Simulation summary

Calculations on perovskite GdScO₃ with r2SCAN meta-GGA yield an angle from collinear of the spiral's nearest spins that turn of 0.00 ° and a twist of the spin spiral of 0 ° per nm.